DFT results

Task: estimate the ωB97X-D3(BJ) result for gaseous InCl(NEt2)⁺ (singlet, cation of: chloro(diethylamido)indium) (remark: the ion is at best metastable).
Answer: charge on the In atom from Hirshfeld population analysis (HPA) 0.83 e, charge on the Cl atom from Hirshfeld population analysis (HPA) -0.09 e and Hirshfeld charge of the diethylamido group 0.25 e

Task: estimate the HSE result for a H_i center in sapphire (alumina) (charge 0, spin 1/2, about S6 symmetry, nucleus: Al with 6 O at 1.85 to 1.97 Å, 3.66 Å from the atom with the most spin, mean of 6 alike) (remark: this charge is never the stable one).
Answer: aluminum-27 nuclear quadrupole coupling eQV_zz/h 2.18 MHz, EFG asymmetry (V_xx − V_yy)/V_zz 0.50, atomic spin population (Voronoi partitioning) 0.002 electrons, N_s↑ − N_s↓ in the atom's PAW sphere 0.001 electrons and integrated p spin density inside the atomic PAW sphere 0.001 electrons

Task: estimate the CCSD(T)//ωB97X-D3(BJ) result for the NH3⁺ + Ru(CO)2 + 2e⁻ fragmentation channel of gas-phase Ru(CO)2(NH3) under electron impact (remark: not checked against measurements).
Answer: thermodynamic threshold energy at 0 K 11.62 eV

Q: What does transition-state theory on optB88-vdW//r2SCAN+rVV10 give for the reaction O-H* + MoO2Br2 → O-MoO2Br* + HBr on amorphous SiO2 with a methylated surface, used as a model of SiOCH, having 2.8 Si-CH3 and 1.4 OH per square nanometer (at a gas pressure of 10 Pa, in a 1.45 nm² simulation cell) (remark: r2SCAN+rVV10 missed its lab check on sticking probabilities; one patch of a glass that a learned potential made; the slab may have a lower form)?
A: The log10 of the site-normalised net rate (s⁻¹) at 150 °C, parallel reactions not considered is -1.5, the log10 of the site-normalised net rate (s⁻¹) at 250 °C, parallel reactions not considered is -1.5, the log10 of the site-normalised net rate (s⁻¹) at 350 °C, parallel reactions not considered is -1.5 and the log10 of the site-normalised net rate (s⁻¹) at 450 °C, parallel reactions not considered is -1.4.

Q: What does rev-vdW-DF2 give for F adatom on freestanding monolayer 1T-SnSe2 (remark: the same atoms are lower as another defect; such values missed their lab check)?
A: The (+2/+1) charge transition level above the VBM is -0.35 eV, the (+2/+1) charge transition level below the CBM is 1.06 eV and the charge-state transition energy E(+2/+1) on the absolute vacuum scale is -6.52 eV.

Task: estimate the GGA-PBEsol result for substitutional Co on the Al site at the Σ3 (112)[1-10] symmetric tilt grain boundary of CsCl-type NiAl (one solute per 0.80 nm² of boundary area) (remark: not checked against measurements).
Answer: ΔE_seg for the lowest-energy segregation site, bulk NiAl substitutional reference (negative = attractive) -0.38 eV

Q: What does HSE06 on r2SCAN geometries give for an O atom (neighbours Ga at 1.78 Å (which has 4 O), Zn at 1.92 Å (4 O), Zn at 1.95 Å (5 O); 2.55 Å from the defect) at an O vacancy holding one H (charge -1; as H on metal; the missing O was bonded to 2 In, 1 Ga and 1 Zn; nearest metals Zn at 1.7 Å, Ga at 1.7 Å, In at 2.0 Å, In at 2.3 Å and Zn at 3.2 Å) in amorphous InGaZnO4 quenched at 3 K/ps (remark: such values missed their lab check; a learned potential made the glass; it may ionize in a larger cell; metals trap two of the electrons, and in HSE06 such forms are almost never as stable as charge +1)?
A: The nuclear quadrupole coupling constant C_Q of ¹⁷O is -6.09 MHz and the electric-field-gradient (EFG) asymmetry η is 0.67.

Task: estimate the transition-state theory on CCSD(T)//PBE0-D3(BJ) result for the gas-phase reaction SiH2(NHtBu)2 → SiH2(NH2)(NHtBu) + Me2C=CH2 (remark: not checked against measurements).
Answer: log10(k∞/s⁻¹) at 200 °C -20.7, log10(k∞/s⁻¹) at 300 °C -14.8 and log10(k∞/s⁻¹) at 400 °C -10.6

Task: estimate the r2SCAN+rVV10 result for MoO2Cl2 adsorbed on bare Ir(111) (coverage 0.98 per nm², intact) (remark: partly dissociated, with a bond stretched by over 18%; at best metastable, as a reacted form is lower in r2SCAN+rVV10).
Answer: shortest bond from adsorbate Mo to surface Ir 2.45 Å, shortest bond from adsorbate Cl to surface Ir 2.38 Å, shortest bond from adsorbate O to surface Ir 2.06 Å, largest change in d(Mo–Cl) from the free to the adsorbed molecule 0.475 Å and largest change in d(Mo–O) from the free to the adsorbed molecule 0.128 Å

Task: estimate the ωB97M-V//ωB97X-D3(BJ) result for the gas-phase dissociative electron attachment e⁻ + GeFI → GeF + I⁻ (remark: not checked against measurements).
Answer: thermodynamic threshold energy at 0 K -0.16 eV

Task: estimate the r2SCAN + transition-state theory with r2SCAN vibrations result for silicon-on-tantalum-site plus tantalum monovacancy pair in ditantalum silicide in I4/mcm (remark: this method missed its lab check on diffusion in compounds; a lower path may exist).
Answer: base-10 logarithm of the c-axis defect diffusivity in cm²/s at 300 °C -30.8

Task: estimate the r2SCAN+rVV10 result for the P21/c phase of Hf0.75Zr0.25O2 (unstressed, disorder represented by a single Hf24Zr8O64 quasirandom cell) (remark: not checked against measurements).
Answer: average ion-clamped dielectric constant ε_∞ 4.66

Task: estimate the transition-state theory on rev-vdW-DF2//r2SCAN+rVV10 result for the reaction MoCl5 → MoCl4* + Cl* at a full inhibitor layer of benzotriazole (bound by benzotriazole → C6H4N3* + ½ H2; 5.0 per nm²), less one molecule per cell, on TiN (100), bare (at a gas pressure of 10 Pa, in a 1.78 nm² simulation cell) (remark: not checked against measurements; from a constrained structure, not a true saddle; its electronic state is in doubt; the adsorbed precursor is ionized, so this holds only at about one per cell; the rate leaves out the wait in a deeper state, so may be far too fast; the top may be a constrained point on the way into the layer; with estimated vibrations).
Answer: log k (base 10, k in s⁻¹) for the surface reaction from the adsorbed state at 400 °C -0.7

Q: What does r2SCAN+rVV10 give for polar o-Hf0.5Zr0.5O2 with 25% of the cations replaced by Ce (unstressed, disorder represented by a single Hf12Zr12Ce8O64 quasirandom cell)?
A: The ECN of O is 3.3 and the d_mean(O), bond length is 2.171 Å.

Q: What does r2SCAN ΔSCF on r2SCAN+rVV10 geometries give for a surface Ru atom (bonded to 6 Al and 4 Ru, and to C of the adsorbate; 0.1 Å above the adsorbate-free surface's top heavy atom; one of 2 alike) beside intact adsorbed CH2 on clean RuAl(110) slab (θ = 1.00 nm⁻²) (remark: its lab check passed, but had no case like this)?
A: The ruthenium 3d5/2 core-electron binding energy shift (ΔCEBE) from the same level in the substrate is 0.30 eV, the Ru 3d5/2 initial-state shift vs. the substrate line is 0.34 eV and the relaxation contribution to the Ru 3d5/2 chemical shift with respect to the substrate peak is -0.04 eV.

Task: estimate the scalar-relativistic r2SCAN result for the Mn + Cd system (two neutral atoms in free space) (unrestricted formalism, lowest electronic state obtained) (remark: spin-contaminated, so the true ground state's may differ).
Answer: net unpaired electron count at an internuclear distance of 2.2 Å 5

Q: What does rev-vdW-DF2 on r2SCAN+rVV10 geometries give for isolated Mn atom on defective free-standing ML 1T-PtS2 (one V_S, upper S sublayer) (remark: the same calculation in r2SCAN+rVV10 missed its lab check)?
A: The saddle-point energy for permeation relative to the free atom is -1.93 eV and the energy of the penetration transition state referenced to the adatom on the pristine sheet is 0.78 eV.

Task: estimate the r2SCAN+rVV10//rev-vdW-DF2 result for the transformation of surface-bound Ta(NH3)Br3 into surface-bound Ta(HBr)(NH2)Br2 on the nitrogen-terminated (10-11) face of epsilon-TaN (remark: this method puts whole depositions too far uphill).
Answer: ΔE_rxn (species adsorbed separately) 1.61 eV

Q: What does RPBE give for Co(0001)-supported Al6 cluster (most favorable stacked or standing-up configuration)?
A: The r_min(Al-Al) within the cluster is 2.50 Å, the min. distance to a surface cobalt atom is 2.36 Å, the Hirshfeld-partitioned net spin moment on the supported cluster is 0.5 Bohr magnetons and the adhesion energy of the cluster to the support, without cluster relaxation energy (positive = attractive) is 9.60 eV.

Q: What does HISS give for interstitial H near the interface of nitrided SiO2 on 4H-SiC(11-20) (3.8 Å into the amorphous SiO2 from interface 2, bonded to 1 N at charge +1, bonded to 1 Si at charge -1, Fermi level at the VBM of 4H-SiC, against H2 molecules) (remark: one site in one model; not checked against measurements)?
A: The ΔH_f (q = 0) is 2.37 eV and the ΔH_f (q = -1) is 3.95 eV.

Q: What does rev-vdW-DF2 give for CH2CH* → CH2* + CH* over the Si-terminated (011) facet of PtSi (b < a < c)?
A: The d_TS(C–C) of the breaking bond is 2.14 Å, the absolute value of the transition-state imaginary frequency, frozen slab is 417 cm^-1, the net charge on the adsorbate at the saddle point (Bader partitioning) is -1.46 e and the ΔE_ZPE‡ for the forward reaction is -0.08 eV.

Task: estimate the r2SCAN on HSE06 geometries result for the Al_Si–V_O pair in sinoite (disilicon dinitride oxide) (charge 0, spin 1/2, about C1 symmetry, nucleus: N with 2 Si at 1.69 to 1.70 Å and 1 Al at 1.80 Å, 3.88 Å from the atom with the most spin) (remark: this charge is never the stable one).
Answer: ¹⁴N quadrupole coupling constant e²qQ/h -1.68 MHz and atomic spin population (Voronoi partitioning) 0.029 electrons

Task: estimate the r2SCAN with HSE06 band edges result for a W_Zr center in ordered Hf0.5Zr0.5O2 in P-1 (ordered phase of the alloy) (remark: such peaks were too low in GaN).
Answer: PL band maximum ħω_max for radiative capture of a VBM hole in charge state +1 1.99 eV

Q: What does ωB97X-D3(BJ) give for the saddle point on the gas-phase reaction path from Si(CH3)3(OCH3) + Si(OH)(OSiH3)3 to Si(CH3)3(OSi(OSiH3)3) + CH3OH (singlet path; second reactant: a molecular model of a lone silanol; surface modeled: silica)?
A: The forming H–O bond length is 1.04 Å and the Mayer's bond order for the nascent hydrogen-oxygen bond is 0.74.